Simulation summary

DFT-LDA gives Gd-doped m-Hf0.25Zr0.75O2 (P21/c), 6.25 cat% Gd, with 1.56% compensating O vacancies (cell and ions relaxed to zero stress, single Zr23Hf7Gd2O63 SQS cell) (remark: not checked against measurements) an average high-frequency dielectric constant ε∞ of 5.13.

harmonic transition-state theory on RPBE//rev-vdW-DF2 predicts that the reaction Ir(CH2CHCHCH2)(Cp)* → Ir(CH2CHCHCH2)* + (Cp)* on Ir(111) precovered with 5.6 NH per nm² (surface cell area 1.61 nm²) (remark: the layer rearranges into a lower form than its reference; the layer has a lower arrangement that the search missed; counts from the reactant's rearranged layer; the top may be too high, as its layer is in a higher form than the reactant's; the search may have missed a lower arrangement of the layer; DFT didn't follow the whole path; may be too fast, as any rise to the separated fragments isn't counted; the reactant is unbound in this method, so this means little) has a log10 kf(200 °C) in s⁻¹ of -20.4, a log10 kf(300 °C) in s⁻¹ of -14.7 and a log10 kf(400 °C) in s⁻¹ of -10.7.

PBE0-D3(BJ)//ωB97X-D3(BJ) gives the gas-phase conversion of Mo(NH2)F5 to Mo(NH2)2F4 via protonolysis by NH3 with release of HF (remark: the same calculation in ωB97M-V missed its lab check on activation energies) a ΔH‡(298 K) relative to separated reactants on the singlet surface of 34.0 kJ mol⁻¹.

B3LYP-D4/C-PCM with 12 explicit outer waters predicts that the monocation [La(H2PO4)2(H2O)6]⁺ in water solution (square antiprismatic, singlet, ligand bound by 2 phosphoryl O, protonated at phosphoryl O ×4; ligand, in any protonation state: phosphate) has an average La–O bond distance for coordinated phosphoryl groups of 2.498 angstrom, an average La–OH₂ bond length of 2.663 angstrom, a count of donated hydrogen bonds to outer-sphere water of 11 and a count of accepted hydrogen bonds from outer-sphere water of 8.

ωB97M-V/C-PCM//B3LYP-D4 gives the aqueous oxidation of the Si-H bond of Si-H at a corner of a ten-atom cage cut from silicon and capped with H, as on a (111) face (a cluster model of silicon) by peracetic acid with HF (3 further explicit waters, etchant at 1 mol/L, its parts already together, one-step oxidation) (remark: this method missed its lab check) a ΔG‡(25 °C, largest rise from reactants or any earlier minimum) of 142.6 kJ mol⁻¹ and a common logarithm of the transition-state theory (TST) rate per bond per second with 1 molar pre-associated etchant at 25 °C of -12.2.

r2SCAN meta-GGA predicts that an O atom (bonded to 1 In and 3 Zn; 3.27 Å from the defect) at an O vacancy (charge +2; the missing O was bonded to 2 In and 2 Zn; nearest metals In at 2.4 Å, Zn at 2.5 Å, Zn at 2.7 Å, In at 2.8 Å and Zn at 2.9 Å) in a-In-Zn-O (cation ratio In:Zn = 1:2) (remark: such values missed their lab check; a learned potential made the glass; includes a lasting rearrangement of the glass) has a ¹⁷O C_Q of 2.32 MHz and a quadrupolar asymmetry parameter ηQ of 0.32.

r2SCAN molecular dynamics predicts that a PKA on the O sublattice of InGaZnO4 (layered, Ga/Zn-ordered structure, axes b < a < c, bonded to 3 In and 1 Zn, 182-atom cell at 0 K, kicked about 3° off [010], 43° from pointing at a bonded neighbour, on a line that passes 0.2 Å from the O atom 3.3 Å ahead, one trajectory after a recoil of 14.3 eV) (remark: may be off, as a trajectory didn't conserve energy well) has a recoil atom displacement after 28.71 fs of 2.59 angstrom, a recoil atom displacement after 42.85 fs of 3.09 angstrom, a recoil atom displacement after 62.14 fs of 3.18 angstrom, a recoil atom displacement after 92.6 fs of 3.83 angstrom, a recoil atom displacement after 142.03 fs of 3.58 angstrom and a recoil atom displacement after 208.13 fs of 3.66 angstrom.

RPBE//rev-vdW-DF2 predicts that the reaction IrH(PF3)4* → Ir(PF3)4* + H* on Al/Ir-terminated IrAl(110) (remark: the barrier may be far too high, as the top wasn't joined to the reactant; no saddle, as the path falls straight to the products; further bonds break past the saddle) has a maximum energy along the proposed reaction path, relative to the gas-phase reactant of 1.42 eV.

r2SCAN meta-GGA gives an O atom (neighbours Zn at 1.98 Å (which has 4 O), Zn at 2.00 Å (4 O), Zn at 2.16 Å (4 O), In at 2.20 Å (5 O); 1.61 Å from the defect) at an O vacancy (charge +2; the missing O was bonded to 1 In and 3 Zn; nearest metals Zn at 1.8 Å, Zn at 2.0 Å, In at 2.7 Å, Zn at 2.7 Å and In at 3.3 Å) in a-In-Zn-O (cation ratio In:Zn = 2:1) (remark: such values missed their lab check; a learned potential made the glass) a ¹⁷O C_Q of -1.92 MHz and a quadrupolar asymmetry parameter ηQ of 0.40.

HSE06 on r2SCAN geometries gives Cd-doped BP (F-43m, 3.12% of B sites substituted, 1.3×10²¹ cm⁻³) (periodically repeated neutral dopants, lattice constants fixed at the undoped r2SCAN values, no SOC) (remark: not checked against measurements; its carriers are neither clearly free nor bound) a host-core-aligned shift of the conduction band minimum (CBM) with doping of 0.068 eV, an unfolded spectral weight of the conduction band minimum of 93 % and a Cd share of the CB edge of 2.2 %.

DD-r2SCAN gives a Ti substitutional on Hf neighboring a N interstitial defect (Ti(Hf)–N(i)) in m-HfO2 (total spin moment of 0 μB in the -1 charge state and 1 μB in the -2 charge state, with a metastable structure in the -1 charge state) (remark: one charge is never the lowest (negative U)) a transition level ε(2-/-) measured from the VBM of 4.34 eV and a transition level ε(2-/-) measured down from the CBM of 2.24 eV.

B2GP-PLYP-D3(BJ)//ωB97X-D3(BJ) predicts that gaseous Mo(NH3) (name: amminemolybdenum) (remark: not checked against measurements) has an E(neutral) − E(anion) at the optimised anion geometry (weakly bound fragments) of 0.74 eV.

rev-vdW-DF2 gives the reaction AlH3(N(CH3)3)* → AlH2(N(CH3)3)* + H* on Al/Sc-terminated Al3Sc(111) precovered with 3.4 N(CH3)2 per nm² (surface cell area 1.16 nm²) (remark: this method missed its lab check on clean surfaces' barriers; the layer rearranges into a higher form than its reference, and a lower one may exist) an apparent activation energy relative to the gas-phase reactant of -0.43 eV.

rev-vdW-DF2 predicts that the reaction SiH2I2* → SiHI2* + H* on Si-terminated TaSi2(10-12) precovered with 11.8 Si per nm² (1.53 nm² cell) (remark: this method missed its lab check on clean surfaces' barriers; it binds differently on the clean surface; the clean surface's value is doubtful) has a transition-state energy relative to that on the clean surface, both referenced to the gas phase of 0.90 eV.

r2SCAN meta-GGA gives Ge at the Mo(110)/α-quartz SiO2(0001) coincidence interface with O-terminated SiO2 (ground-state solute site, one solute per 1.19 nm² of interface, lattice-matched at 17:6 surface cells with a 4.7° twist, SiO2 strained by -0.9% and -4.3%) (remark: an idealized interface, with no sites tried inside the SiO2; the partner has distorted) a d_min(Ge-Mo) at the Ge solute of 2.59 angstrom, a d_min(Ge-O) at the Ge solute of 3.24 angstrom, a d_min(Ge-Si) at the Ge solute of 3.57 angstrom, a q_Bader of the Ge solute of -0.44 e and a Voronoi volume of the Ge solute of 16.7 Å³.

DD-PBE0 on HSE06 geometries gives a Cl substitutional on O neighboring a F interstitial defect (Cl(O)–F(i)) in monoclinic ZrO2 (No. 14) (net charge -1, electron spin 1/2, host O site with 3 bonds to Zr averaging 2.09 Å, symmetry close to C1) a spin population summed over all Cl atoms of 0.02 electrons, a spin population summed over all F atoms of 0.01 electrons, a spin population summed over all O atoms of 0.27 electrons and a spin population summed over all Zr atoms of 0.71 electrons.

r2SCAN meta-GGA predicts that an O atom (bonded to 1 In, 1 Ga and 1 Zn; 2.85 Å from the defect) at an O vacancy holding two H (charge +2; as one H on metal and a hydroxyl; the missing O was bonded to 2 In and 1 Ga; nearest metals Ga at 1.8 Å, In at 2.1 Å, In at 2.5 Å, Ga at 2.9 Å and Zn at 3.1 Å) in non-crystalline In–Ga–Zn oxide with [In]:[Ga]:[Zn] = 2:3:1 (remark: not checked against measurements; a learned potential made the glass; without the cell's charged background, about 0.2 eV higher per unit of positive charge; with the core hole its sign may differ) has an initial-state O 1s binding energy relative to the average for oxygen in the defect-free film of -0.11 eV and a ΔEB(O 1s, initial state) with respect to the same site in the defect-free cell of 0.23 eV.

r2SCAN+rVV10 gives the W/o-HfO2/W stack in short circuit ((001)-oriented Pca2_1 film, (110)-oriented metal) (8 cation planes thick, bcc W strained to fit the film, abrupt single-domain model, polarization counted from cubic fluorite, with 1 O added for each outermost cation at its top interface, polarized away from the top interface) (remark: not checked against measurements) a zero-field Pz of the mid-film structure (cubic fluorite reference) of 56.2 μC cm⁻², a D (mid-film) of 56.7 μC cm⁻², an out-of-plane strain ε33 at the film's midplane (reference: bulk at the same in-plane lattice) of -0.2 % and a bulk value of the average out-of-plane cation–anion polar shift of 0.29 angstrom.

ωB97X-D3(BJ) gives the transition state of the gas-phase reaction HfCp2Cl2 + cyclo[CH2SiH2CH2SiH2] → Hf(CH2SiH2CH2SiH2Cl)Cp2Cl (singlet path; second reactant: a molecular model of a carbosilane ring of two Si; surface modeled: a low-k organosilicate) (remark: another of the model's groups binds in the highest saddle, which may lie too low) a d(Hf–Cl) of the breaking bond of 4.09 angstrom, a MBO of the breaking Hf–Cl bond of 0.09, a d(Si–C) of the breaking bond of 1.99 angstrom, a MBO of the breaking Si–C bond of 0.84, a length of the developing hafnium–carbon bond of 3.26 angstrom and a Mayer's bond order for the nascent hafnium-carbon bond of 0.15.

r2SCAN ΔSCF on r2SCAN+rVV10 geometries predicts that a surface O atom (bonded to H and Si, and to Ga of the adsorbate; donating an H bond to O; 0.1 Å below the adsorbate-free surface's top heavy atom) beside the adsorbed product of the step O-GaCl2* + H → O-GaCl* + HCl (earlier: GaCl3 monomer binds at O-H and loses Cl as HCl) on silanol-terminated SiO2 (α-cristobalite, (101) face) with 4.9 single ≡Si–OH sites per nm² (0.61 nm⁻² coverage) (remark: its lab check passed, but had no case like this; the product may have lower forms) has an EB(O 1s) (adsorbate-free surface E_vac = 0, calibrated to one experimental line) of 539.44 eV, an oxygen 1s core-electron binding energy shift (ΔCEBE) from the same level in the substrate of 1.46 eV, an O 1s BE shift from the substrate line (initial-state part only) of 1.43 eV and a final-state (screening) contribution to the O 1s binding energy shift from the substrate line of 0.03 eV.

LAK on r2SCAN geometries predicts that an O atom (bonded to 1 In, 1 Ga and 1 Zn; 3.87 Å from the defect) at interstitial H (charge -1; as a hydroxyl; nearest metals In at 2.4 Å, Ga at 2.5 Å, In at 2.5 Å, In at 2.6 Å and Zn at 2.7 Å) in non-crystalline In–Ga–Zn oxide with [In]:[Ga]:[Zn] = 4:1:1 (remark: such values missed their lab check; a learned potential made the glass; it may ionize in a larger cell; metals trap two of the electrons, and in HSE06 such forms are almost never as stable as charge +1; includes a lasting rearrangement of the glass; the sign means little, as η is near 1) has a ¹⁷O C_Q of 3.34 MHz.

r2SCAN+rVV10//rev-vdW-DF2 gives OH adsorbed on Ru/Si-terminated CsCl-type RuSi(110) precovered with 13.4 O per nm² (0.97 nm² cell) (remark: the same calculation in rev-vdW-DF2 missed its lab check on clean surfaces; the surface itself rearranges; the layer rearranges into a lower form than its reference; may include a further rebuilding of the surface) an energy of formation from H2O(g) and H2(g) of -0.85 eV and a change in adsorbate binding energy from the clean surface (positive = weakened, negative = strengthened) of -0.44 eV.

r2SCAN+rVV10 predicts that Si(OEt)4 adsorbed on chlorinated rutile TiO2(110), with 2.6 terminal Cl and 2.6 bridging Cl per nm² (non-dissociative adsorption, θ = 0.87 nm⁻²) has an E_def(surface) of 0.14 eV, a distortion energy of the adsorbate, E_dist,ads of 0.27 eV, an interaction energy between the distorted adsorbate and distorted surface of -1.43 eV and a nonlocal dispersion component of E_ads of -0.82 eV.

RPBE//rev-vdW-DF2 gives the reaction chd* → cyclo[CH2CHCHCHCHCH]* + H* on Si/Ti-terminated Ti5Si3(0001) (chd: 1,3-cyclohexadiene) (remark: the program warned about an electronic state) an ETS − EIS, with the adsorbed reactant as initial state of 0.78 eV and an apparent activation energy relative to the gas-phase reactant of -0.14 eV.